Calculated properties

LuRu2Si2 (I4/mmm), r2SCAN lattice parameters and atomic positions by HSE06 => mean Fermi velocity 6.69 ×10⁵ m/s
amorphous In-Ga-Zn-O (In:Ga:Zn = 2:1:2), O atom (bonded to 2 In and 1 Zn; 3.90 Å from the defect) at interstitial H (charge -1; as H on metal; nearest metals Ga at 1.7 Å, Ga at 1.8 Å, In at 2.7 Å, Zn at 3.0 Å and Ga at 3.3 Å) by r²SCAN (remark: such values missed their lab check; a learned potential made the glass; usually not the lowest form at this charge) => quadrupole coupling C_Q of ¹⁷O -4.70 MHz, field-gradient asymmetry η 0.79